- GaO₄Ta in Cmmm, +1% uniaxial strain along [100]: GGA-PBEsol (remark: without LO-TO splitting) highest zone-center phonon frequency 801 cm⁻¹